Relaxed structures from a DFT study of SiH2Cl2 adsorbed on bare TaC(100)

They can include metastable forms and reference structures, such as a clean host or a free molecule. Learned potentials proposed many of the starting structures, and made any amorphous part.

A slab (C52Cl2H2SiTa52), relaxed in r2SCAN+rVV10 with the first 52 atoms held:
109
Lattice="11.3545 0 0 0 11.3545 0 0 0 28" pbc="T T F"
C 0 0 5
Ta 2.184 0.437 5
C 4.367 0.873 5
Ta 6.551 1.31 5
C 8.734 1.747 5
Ta 10.918 2.184 5
C 1.747 2.62 5
Ta 3.93 3.057 5
C 6.114 3.494 5
Ta 8.298 3.93 5
C 10.481 4.367 5
Ta 1.31 4.804 5
C 3.494 5.241 5
Ta 5.677 5.677 5
C 7.861 6.114 5
Ta 10.044 6.551 5
C 0.873 6.987 5
Ta 3.057 7.424 5
C 5.241 7.861 5
Ta 7.424 8.298 5
C 9.608 8.734 5
Ta 0.437 9.171 5
C 2.62 9.608 5
Ta 4.804 10.044 5
C 6.987 10.481 5
Ta 9.171 10.918 5
Ta 0 0 7.227
C 2.184 0.437 7.227
Ta 4.367 0.873 7.227
C 6.551 1.31 7.227
Ta 8.734 1.747 7.227
C 10.918 2.184 7.227
Ta 1.747 2.62 7.227
C 3.93 3.057 7.227
Ta 6.114 3.494 7.227
C 8.298 3.93 7.227
Ta 10.481 4.367 7.227
C 1.31 4.804 7.227
Ta 3.494 5.241 7.227
C 5.677 5.677 7.227
Ta 7.861 6.114 7.227
C 10.044 6.551 7.227
Ta 0.873 6.987 7.227
C 3.057 7.424 7.227
Ta 5.241 7.861 7.227
C 7.424 8.298 7.227
Ta 9.608 8.734 7.227
C 0.437 9.171 7.227
Ta 2.62 9.608 7.227
C 4.804 10.044 7.227
Ta 6.987 10.481 7.227
C 9.171 10.918 7.227
Ta 2.185 0.442 9.39
Ta 6.547 1.301 9.381
Ta 10.91 2.231 9.399
Ta 3.908 3.088 9.406
Ta 8.333 3.939 9.405
C 3.482 5.237 9.429
Ta 5.646 5.669 9.411
Ta 10.088 6.513 9.413
Ta 3.042 7.383 9.416
Ta 7.429 8.305 9.379
Ta 0.443 9.138 9.409
Ta 4.812 10.041 9.379
Ta 9.163 10.925 9.377
C 11.353 0 9.467
C 4.364 0.88 9.47
C 8.733 1.749 9.469
C 1.741 2.619 9.474
C 6.119 3.492 9.467
C 10.491 4.372 9.483
Ta 1.304 4.818 9.548
C 7.863 6.118 9.467
C 0.879 6.985 9.455
C 5.239 7.858 9.47
C 9.61 8.726 9.47
C 2.624 9.602 9.468
C 6.988 10.479 9.47
Ta 4.384 0.874 11.533
Ta 8.726 1.718 11.531
Ta 1.748 2.522 11.544
Ta 6.14 3.478 11.528
Ta 7.831 6.132 11.531
Ta 5.249 7.883 11.532
Ta 9.583 8.741 11.529
Ta 2.639 9.63 11.529
Ta 6.984 10.481 11.532
Ta 11.343 11.325 11.527
Ta 3.598 5.25 11.573
Ta 0.857 7.079 11.591
C 2.181 0.427 11.725
C 6.545 1.305 11.71
C 10.913 2.164 11.676
C 3.93 3.039 11.713
C 8.272 3.921 11.703
Ta 10.368 4.347 11.696
C 5.698 5.681 11.741
C 10.036 6.564 11.683
C 3.072 7.436 11.677
C 7.428 8.302 11.709
C 0.434 9.181 11.727
C 4.806 10.042 11.712
C 9.168 10.919 11.71
C 1.312 4.786 11.859
Si 1.739 4.963 13.607
H 3.29 5.278 13.572
Cl 10.354 4.303 14.166
Cl 1.123 6.855 14.349
H 1.741 3.931 14.656

A slab (C52Cl2H2SiTa52), relaxed in r2SCAN+rVV10 with the first 52 atoms held:
109
Lattice="11.3545 0 0 0 11.3545 0 0 0 28" pbc="T T F"
C 0 0 5
Ta 2.184 0.437 5
C 4.367 0.873 5
Ta 6.551 1.31 5
C 8.734 1.747 5
Ta 10.918 2.184 5
C 1.747 2.62 5
Ta 3.93 3.057 5
C 6.114 3.494 5
Ta 8.298 3.93 5
C 10.481 4.367 5
Ta 1.31 4.804 5
C 3.494 5.241 5
Ta 5.677 5.677 5
C 7.861 6.114 5
Ta 10.044 6.551 5
C 0.873 6.987 5
Ta 3.057 7.424 5
C 5.241 7.861 5
Ta 7.424 8.298 5
C 9.608 8.734 5
Ta 0.437 9.171 5
C 2.62 9.608 5
Ta 4.804 10.044 5
C 6.987 10.481 5
Ta 9.171 10.918 5
Ta 0 0 7.227
C 2.184 0.437 7.227
Ta 4.367 0.873 7.227
C 6.551 1.31 7.227
Ta 8.734 1.747 7.227
C 10.918 2.184 7.227
Ta 1.747 2.62 7.227
C 3.93 3.057 7.227
Ta 6.114 3.494 7.227
C 8.298 3.93 7.227
Ta 10.481 4.367 7.227
C 1.31 4.804 7.227
Ta 3.494 5.241 7.227
C 5.677 5.677 7.227
Ta 7.861 6.114 7.227
C 10.044 6.551 7.227
Ta 0.873 6.987 7.227
C 3.057 7.424 7.227
Ta 5.241 7.861 7.227
C 7.424 8.298 7.227
Ta 9.608 8.734 7.227
C 0.437 9.171 7.227
Ta 2.62 9.608 7.227
C 4.804 10.044 7.227
Ta 6.987 10.481 7.227
C 9.171 10.918 7.227
Ta 2.167 0.435 9.399
Ta 6.592 1.315 9.404
Ta 10.883 2.159 9.398
Ta 3.937 3.061 9.378
Ta 8.306 3.891 9.409
Ta 1.319 4.8 9.383
Ta 5.668 5.681 9.383
Ta 10.036 6.59 9.409
Ta 3.05 7.42 9.378
Ta 7.459 8.322 9.398
Ta 0.395 9.166 9.404
Ta 4.82 10.046 9.399
C 4.371 0.875 9.47
C 8.739 1.737 9.45
C 1.74 2.618 9.47
C 6.116 3.494 9.467
C 10.483 4.371 9.467
C 3.494 5.24 9.47
C 7.859 6.11 9.467
C 0.872 6.987 9.467
C 5.248 7.863 9.47
C 9.603 8.745 9.45
C 2.616 9.606 9.47
C 6.986 10.486 9.472
C 0.001 11.349 9.471
Ta 9.171 10.918 9.554
Ta 4.344 0.885 11.531
Ta 1.75 2.638 11.531
Ta 6.09 3.5 11.53
Ta 10.498 4.395 11.527
Ta 3.494 5.241 11.533
Ta 7.844 6.086 11.528
Ta 0.897 6.981 11.53
Ta 5.238 7.843 11.531
Ta 2.643 9.597 11.531
Ta 0.077 0.006 11.553
Ta 8.726 1.838 11.626
Ta 9.617 8.643 11.625
Ta 6.91 10.475 11.553
C 2.189 0.437 11.726
C 6.537 1.314 11.686
C 10.936 2.186 11.683
C 3.932 3.06 11.71
C 8.293 3.952 11.707
C 1.314 4.8 11.709
C 5.674 5.681 11.709
C 10.049 6.529 11.707
C 3.055 7.422 11.71
C 7.406 8.295 11.683
C 0.451 9.167 11.686
C 4.798 10.044 11.726
C 9.171 10.918 11.896
Si 9.173 10.919 13.738
Cl 8.724 1.843 14.18
Cl 9.622 8.639 14.18
H 7.846 10.657 14.361
H 10.504 11.18 14.356

A slab (C52Cl2H2SiTa52), relaxed in r2SCAN+rVV10 with the first 52 atoms held:
109
Lattice="11.3545 0 0 0 11.3545 0 0 0 28" pbc="T T F"
C 0 0 5
Ta 2.184 0.437 5
C 4.367 0.873 5
Ta 6.551 1.31 5
C 8.734 1.747 5
Ta 10.918 2.184 5
C 1.747 2.62 5
Ta 3.93 3.057 5
C 6.114 3.494 5
Ta 8.298 3.93 5
C 10.481 4.367 5
Ta 1.31 4.804 5
C 3.494 5.241 5
Ta 5.677 5.677 5
C 7.861 6.114 5
Ta 10.044 6.551 5
C 0.873 6.987 5
Ta 3.057 7.424 5
C 5.241 7.861 5
Ta 7.424 8.298 5
C 9.608 8.734 5
Ta 0.437 9.171 5
C 2.62 9.608 5
Ta 4.804 10.044 5
C 6.987 10.481 5
Ta 9.171 10.918 5
Ta 0 0 7.227
C 2.184 0.437 7.227
Ta 4.367 0.873 7.227
C 6.551 1.31 7.227
Ta 8.734 1.747 7.227
C 10.918 2.184 7.227
Ta 1.747 2.62 7.227
C 3.93 3.057 7.227
Ta 6.114 3.494 7.227
C 8.298 3.93 7.227
Ta 10.481 4.367 7.227
C 1.31 4.804 7.227
Ta 3.494 5.241 7.227
C 5.677 5.677 7.227
Ta 7.861 6.114 7.227
C 10.044 6.551 7.227
Ta 0.873 6.987 7.227
C 3.057 7.424 7.227
Ta 5.241 7.861 7.227
C 7.424 8.298 7.227
Ta 9.608 8.734 7.227
C 0.437 9.171 7.227
Ta 2.62 9.608 7.227
C 4.804 10.044 7.227
Ta 6.987 10.481 7.227
C 9.171 10.918 7.227
Ta 2.192 0.39 9.399
Ta 6.555 1.319 9.381
Ta 10.917 2.178 9.389
Ta 3.939 3.05 9.377
Ta 8.289 3.934 9.379
Ta 1.304 4.837 9.409
Ta 5.672 5.67 9.378
Ta 10.06 6.591 9.416
Ta 3.013 7.461 9.413
Ta 7.455 8.306 9.41
C 9.62 8.738 9.43
Ta 4.769 10.036 9.405
Ta 9.193 10.886 9.405
C 0.006 0.002 9.474
C 4.368 0.872 9.469
C 8.737 1.74 9.47
C 1.748 2.62 9.468
C 6.114 3.496 9.469
C 10.477 4.372 9.468
C 3.491 5.249 9.47
C 7.862 6.117 9.47
C 0.868 6.99 9.454
C 5.239 7.857 9.467
Ta 0.444 9.156 9.547
C 2.61 9.603 9.482
C 6.982 10.483 9.467
Ta 11.353 0.098 11.545
Ta 4.375 0.902 11.531
Ta 8.718 1.746 11.533
Ta 1.758 2.649 11.527
Ta 6.118 3.494 11.532
Ta 10.462 4.345 11.529
Ta 3.518 5.233 11.529
Ta 7.853 6.092 11.532
Ta 5.271 7.843 11.531
Ta 6.962 10.496 11.528
Ta 0.89 6.896 11.591
Ta 9.503 8.724 11.574
C 2.189 0.457 11.676
C 6.556 1.315 11.71
C 10.921 2.193 11.725
C 3.934 3.056 11.71
C 8.295 3.932 11.712
C 1.313 4.794 11.726
C 5.673 5.673 11.709
C 10.029 6.538 11.677
C 3.066 7.41 11.682
C 7.404 8.294 11.741
Ta 2.734 9.628 11.695
C 4.829 10.053 11.703
C 9.171 10.935 11.713
C 0.436 9.189 11.86
H 9.817 8.688 13.571
Si 0.014 9.011 13.609
Cl 2.745 9.667 14.166
Cl 0.629 7.115 14.344
H 0.009 10.041 14.661

A slab (C52Cl2H2SiTa52), relaxed in rev-vdW-DF2 with the first 52 atoms held:
109
Lattice="11.3795 0 0 0 11.3795 0 0 0 28.0616" pbc="T T F"
C 0 0 5.011
Ta 2.189 0.438 5.011
C 4.377 0.875 5.011
Ta 6.565 1.313 5.011
C 8.753 1.751 5.011
Ta 10.942 2.189 5.011
C 1.751 2.626 5.011
Ta 3.939 3.064 5.011
C 6.128 3.502 5.011
Ta 8.316 3.939 5.011
C 10.504 4.377 5.011
Ta 1.313 4.815 5.011
C 3.502 5.253 5.011
Ta 5.69 5.69 5.011
C 7.878 6.128 5.011
Ta 10.066 6.565 5.011
C 0.875 7.002 5.011
Ta 3.064 7.44 5.011
C 5.253 7.878 5.011
Ta 7.44 8.316 5.011
C 9.629 8.753 5.011
Ta 0.438 9.191 5.011
C 2.626 9.629 5.011
Ta 4.815 10.066 5.011
C 7.002 10.504 5.011
Ta 9.191 10.942 5.011
Ta 0 0 7.243
C 2.189 0.438 7.243
Ta 4.377 0.875 7.243
C 6.565 1.313 7.243
Ta 8.753 1.751 7.243
C 10.942 2.189 7.243
Ta 1.751 2.626 7.243
C 3.939 3.064 7.243
Ta 6.128 3.502 7.243
C 8.316 3.939 7.243
Ta 10.504 4.377 7.243
C 1.313 4.815 7.243
Ta 3.502 5.253 7.243
C 5.69 5.69 7.243
Ta 7.878 6.128 7.243
C 10.066 6.565 7.243
Ta 0.875 7.002 7.243
C 3.064 7.44 7.243
Ta 5.253 7.878 7.243
C 7.44 8.316 7.243
Ta 9.629 8.753 7.243
C 0.438 9.191 7.243
Ta 2.626 9.629 7.243
C 4.815 10.066 7.243
Ta 7.002 10.504 7.243
C 9.191 10.942 7.243
Ta 2.173 0.434 9.423
Ta 6.596 1.304 9.441
Ta 10.924 2.161 9.436
Ta 3.94 3.067 9.405
Ta 8.322 3.914 9.43
Ta 1.319 4.81 9.406
Ta 5.684 5.694 9.406
Ta 10.06 6.59 9.43
Ta 3.063 7.437 9.405
Ta 7.458 8.344 9.436
Ta 0.407 9.2 9.441
Ta 4.83 10.069 9.423
C 4.379 0.877 9.493
C 8.757 1.748 9.462
C 1.747 2.623 9.495
C 6.128 3.501 9.49
C 10.507 4.378 9.489
C 3.502 5.252 9.491
C 7.876 6.126 9.489
C 0.874 7.003 9.49
C 5.256 7.881 9.495
C 9.626 8.756 9.462
C 2.624 9.627 9.493
C 7.005 10.509 9.488
Ta 9.191 10.942 9.497
C 11.378 11.374 9.488
Ta 0.085 0.007 11.621
Ta 4.356 0.888 11.565
Ta 8.741 1.858 11.607
Ta 1.755 2.643 11.567
Ta 6.102 3.509 11.561
Ta 10.522 4.403 11.561
Ta 3.502 5.252 11.563
Ta 7.861 6.101 11.561
Ta 0.901 6.995 11.561
Ta 5.248 7.861 11.567
Ta 9.642 8.646 11.607
Ta 2.647 9.616 11.565
Ta 6.918 10.497 11.621
C 6.56 1.322 11.724
C 10.952 2.191 11.722
C 3.942 3.067 11.74
C 1.317 4.809 11.737
C 5.686 5.695 11.737
C 3.061 7.437 11.74
C 7.431 8.313 11.722
C 0.444 9.182 11.724
C 9.191 10.942 11.69
C 2.197 0.438 11.762
C 8.31 3.961 11.754
C 10.073 6.543 11.754
C 4.806 10.066 11.762
Si 9.192 10.941 13.507
H 7.625 10.633 13.677
H 10.759 11.25 13.676
Cl 8.794 1.588 14.299
Cl 9.591 8.916 14.298

A slab (C52Cl2H2SiTa52), relaxed in vdW-DF2 with the first 52 atoms held:
109
Lattice="11.6168 0 0 0 11.6168 0 0 0 28.6468" pbc="T T F"
C 0 0 5.116
Ta 2.235 0.447 5.116
C 4.468 0.893 5.116
Ta 6.702 1.34 5.116
C 8.936 1.787 5.116
Ta 11.17 2.235 5.116
C 1.787 2.68 5.116
Ta 4.021 3.128 5.116
C 6.255 3.575 5.116
Ta 8.49 4.021 5.116
C 10.723 4.468 5.116
Ta 1.34 4.915 5.116
C 3.575 5.362 5.116
Ta 5.808 5.808 5.116
C 8.043 6.255 5.116
Ta 10.276 6.702 5.116
C 0.893 7.148 5.116
Ta 3.128 7.596 5.116
C 5.362 8.043 5.116
Ta 7.596 8.49 5.116
C 9.83 8.936 5.116
Ta 0.447 9.383 5.116
C 2.68 9.83 5.116
Ta 4.915 10.276 5.116
C 7.148 10.723 5.116
Ta 9.383 11.17 5.116
Ta 0 0 7.394
C 2.235 0.447 7.394
Ta 4.468 0.893 7.394
C 6.702 1.34 7.394
Ta 8.936 1.787 7.394
C 11.17 2.235 7.394
Ta 1.787 2.68 7.394
C 4.021 3.128 7.394
Ta 6.255 3.575 7.394
C 8.49 4.021 7.394
Ta 10.723 4.468 7.394
C 1.34 4.915 7.394
Ta 3.575 5.362 7.394
C 5.808 5.808 7.394
Ta 8.043 6.255 7.394
C 10.276 6.702 7.394
Ta 0.893 7.148 7.394
C 3.128 7.596 7.394
Ta 5.362 8.043 7.394
C 7.596 8.49 7.394
Ta 9.83 8.936 7.394
C 0.447 9.383 7.394
Ta 2.68 9.83 7.394
C 4.915 10.276 7.394
Ta 7.148 10.723 7.394
C 9.383 11.17 7.394
Ta 9.383 11.17 9.539
Ta 2.23 0.446 9.598
Ta 6.759 1.341 9.628
Ta 11.117 2.201 9.622
Ta 4.019 3.13 9.584
Ta 8.503 3.976 9.612
Ta 1.354 4.912 9.589
Ta 5.795 5.811 9.589
Ta 10.262 6.747 9.612
Ta 3.13 7.593 9.584
Ta 7.649 8.522 9.622
Ta 0.39 9.382 9.628
Ta 4.919 10.277 9.598
C 4.472 0.894 9.71
C 8.94 1.766 9.703
C 1.774 2.676 9.712
C 6.256 3.572 9.709
C 10.727 4.476 9.703
C 3.574 5.362 9.708
C 8.039 6.248 9.703
C 0.893 7.151 9.709
C 5.375 8.047 9.712
C 9.826 8.957 9.703
C 2.677 9.829 9.71
C 7.155 10.729 9.731
C 11.61 11.611 9.731
Ta 0.048 -0.001 11.84
Ta 4.449 0.904 11.809
Ta 1.779 2.695 11.807
Ta 6.223 3.577 11.804
Ta 10.745 4.504 11.8
Ta 3.574 5.362 11.81
Ta 8.021 6.219 11.8
Ta 0.926 7.146 11.804
Ta 5.37 8.028 11.807
Ta 2.7 9.819 11.809
Ta 7.101 10.724 11.84
C 6.688 1.344 11.947
Ta 8.926 1.887 11.933
C 11.182 2.238 11.946
C 7.584 8.485 11.947
Ta 9.84 8.836 11.933
C 0.462 9.379 11.947
C 2.216 0.439 11.994
C 4.02 3.127 11.978
C 8.485 4.035 11.977
C 1.343 4.911 11.973
C 5.806 5.812 11.973
C 10.281 6.688 11.977
C 3.129 7.596 11.978
C 4.933 10.284 11.995
C 9.383 11.17 12.536
Si 9.384 11.17 14.398
Cl 8.901 1.982 14.562
Cl 9.868 8.741 14.562
H 8.148 10.924 15.168
H 10.62 11.416 15.167

A slab (C52Cl2H2SiTa52), relaxed in rev-vdW-DF2 with the first 52 atoms held:
109
Lattice="11.3795 0 0 0 11.3795 0 0 0 28.0616" pbc="T T F"
C 0 0 5.011
Ta 2.189 0.438 5.011
C 4.377 0.875 5.011
Ta 6.565 1.313 5.011
C 8.753 1.751 5.011
Ta 10.942 2.189 5.011
C 1.751 2.626 5.011
Ta 3.939 3.064 5.011
C 6.128 3.502 5.011
Ta 8.316 3.939 5.011
C 10.504 4.377 5.011
Ta 1.313 4.815 5.011
C 3.502 5.253 5.011
Ta 5.69 5.69 5.011
C 7.878 6.128 5.011
Ta 10.066 6.565 5.011
C 0.875 7.002 5.011
Ta 3.064 7.44 5.011
C 5.253 7.878 5.011
Ta 7.44 8.316 5.011
C 9.629 8.753 5.011
Ta 0.438 9.191 5.011
C 2.626 9.629 5.011
Ta 4.815 10.066 5.011
C 7.002 10.504 5.011
Ta 9.191 10.942 5.011
Ta 0 0 7.243
C 2.189 0.438 7.243
Ta 4.377 0.875 7.243
C 6.565 1.313 7.243
Ta 8.753 1.751 7.243
C 10.942 2.189 7.243
Ta 1.751 2.626 7.243
C 3.939 3.064 7.243
Ta 6.128 3.502 7.243
C 8.316 3.939 7.243
Ta 10.504 4.377 7.243
C 1.313 4.815 7.243
Ta 3.502 5.253 7.243
C 5.69 5.69 7.243
Ta 7.878 6.128 7.243
C 10.066 6.565 7.243
Ta 0.875 7.002 7.243
C 3.064 7.44 7.243
Ta 5.253 7.878 7.243
C 7.44 8.316 7.243
Ta 9.629 8.753 7.243
C 0.438 9.191 7.243
Ta 2.626 9.629 7.243
C 4.815 10.066 7.243
Ta 7.002 10.504 7.243
C 9.191 10.942 7.243
Ta 2.189 0.439 9.411
Ta 6.562 1.306 9.406
Ta 10.934 2.228 9.422
Ta 3.921 3.091 9.427
Ta 8.347 3.947 9.427
Ta 5.665 5.683 9.427
Ta 10.104 6.533 9.435
Ta 3.051 7.406 9.435
Ta 7.444 8.322 9.404
Ta 0.443 9.165 9.427
Ta 4.822 10.065 9.404
Ta 9.185 10.946 9.403
C -0.001 0.001 9.489
C 4.374 0.881 9.492
C 8.752 1.752 9.49
C 1.746 2.622 9.494
C 6.132 3.5 9.489
C 10.512 4.38 9.494
Ta 1.306 4.825 9.538
C 3.493 5.249 9.452
C 7.88 6.131 9.489
C 0.881 7.002 9.475
C 5.251 7.876 9.492
C 9.631 8.746 9.491
C 2.63 9.623 9.489
C 7.003 10.503 9.491
Ta 4.391 0.874 11.563
Ta 8.745 1.725 11.56
Ta 1.754 2.533 11.569
Ta 6.149 3.487 11.559
Ta 3.6 5.263 11.599
Ta 7.853 6.144 11.561
Ta 0.861 7.089 11.614
Ta 5.261 7.898 11.562
Ta 9.607 8.761 11.559
Ta 2.644 9.648 11.559
Ta 7 10.504 11.562
Ta 11.369 11.356 11.558
C 2.186 0.429 11.748
C 6.56 1.309 11.735
C 10.938 2.168 11.701
C 3.939 3.049 11.736
C 8.293 3.931 11.735
Ta 10.399 4.356 11.697
C 10.059 6.579 11.708
C 3.078 7.451 11.701
C 7.445 8.32 11.734
C 0.436 9.2 11.749
C 4.817 10.065 11.737
C 9.188 10.943 11.735
C 5.707 5.693 11.761
C 1.312 4.796 11.873
Si 1.705 4.953 13.647
H 3.269 5.297 13.586
Cl 10.459 4.328 14.188
Cl 1.128 6.892 14.367
H 1.79 3.924 14.709

A slab (C52Cl2H2SiTa52), relaxed in vdW-DF2 with the first 52 atoms held:
109
Lattice="11.6168 0 0 0 11.6168 0 0 0 28.6468" pbc="T T F"
C 0 0 5.116
Ta 2.235 0.447 5.116
C 4.468 0.893 5.116
Ta 6.702 1.34 5.116
C 8.936 1.787 5.116
Ta 11.17 2.235 5.116
C 1.787 2.68 5.116
Ta 4.021 3.128 5.116
C 6.255 3.575 5.116
Ta 8.49 4.021 5.116
C 10.723 4.468 5.116
Ta 1.34 4.915 5.116
C 3.575 5.362 5.116
Ta 5.808 5.808 5.116
C 8.043 6.255 5.116
Ta 10.276 6.702 5.116
C 0.893 7.148 5.116
Ta 3.128 7.596 5.116
C 5.362 8.043 5.116
Ta 7.596 8.49 5.116
C 9.83 8.936 5.116
Ta 0.447 9.383 5.116
C 2.68 9.83 5.116
Ta 4.915 10.276 5.116
C 7.148 10.723 5.116
Ta 9.383 11.17 5.116
Ta 0 0 7.394
C 2.235 0.447 7.394
Ta 4.468 0.893 7.394
C 6.702 1.34 7.394
Ta 8.936 1.787 7.394
C 11.17 2.235 7.394
Ta 1.787 2.68 7.394
C 4.021 3.128 7.394
Ta 6.255 3.575 7.394
C 8.49 4.021 7.394
Ta 10.723 4.468 7.394
C 1.34 4.915 7.394
Ta 3.575 5.362 7.394
C 5.808 5.808 7.394
Ta 8.043 6.255 7.394
C 10.276 6.702 7.394
Ta 0.893 7.148 7.394
C 3.128 7.596 7.394
Ta 5.362 8.043 7.394
C 7.596 8.49 7.394
Ta 9.83 8.936 7.394
C 0.447 9.383 7.394
Ta 2.68 9.83 7.394
C 4.915 10.276 7.394
Ta 7.148 10.723 7.394
C 9.383 11.17 7.394
Ta 2.236 0.443 9.592
Ta 6.698 1.325 9.587
Ta 11.159 2.295 9.616
Ta 3.999 3.165 9.617
Ta 8.534 4.035 9.61
Ta 5.784 5.799 9.607
Ta 10.323 6.649 9.633
Ta 3.114 7.553 9.634
Ta 7.595 8.502 9.584
Ta 0.452 9.357 9.609
Ta 4.924 10.28 9.584
Ta 9.374 11.172 9.582
C 11.614 0 9.701
C 4.464 0.902 9.708
C 8.935 1.786 9.705
C 1.781 2.676 9.715
C 6.265 3.57 9.699
C 10.733 4.472 9.725
Ta 1.322 4.925 9.685
C 3.562 5.358 9.661
C 8.044 6.262 9.702
C 0.899 7.149 9.695
C 5.36 8.041 9.705
C 9.83 8.927 9.706
C 2.685 9.826 9.703
C 7.149 10.721 9.707
Ta 4.488 0.902 11.807
Ta 8.929 1.742 11.802
Ta 1.779 2.568 11.814
Ta 6.294 3.548 11.794
Ta 3.715 5.367 11.831
Ta 8.004 6.284 11.801
Ta 5.368 8.075 11.803
Ta 9.792 8.944 11.8
Ta 2.71 9.86 11.802
Ta 7.141 10.724 11.809
Ta 11.601 11.582 11.798
C 11.163 2.213 11.938
C 10.269 6.714 11.948
Ta 0.869 7.268 11.854
C 3.142 7.608 11.934
C 2.23 0.442 11.995
C 6.696 1.336 11.977
C 4.023 3.112 11.969
C 8.46 4.011 11.96
Ta 10.58 4.443 12.006
C 5.828 5.813 12.006
C 7.598 8.494 11.977
C 0.445 9.389 11.991
C 4.916 10.275 11.98
C 9.379 11.169 11.978
C 1.349 4.888 12.213
H 3.372 5.389 13.906
Si 1.839 5.097 13.953
Cl 10.473 4.369 14.513
Cl 1.171 7.001 14.737
H 1.75 4.082 15.011
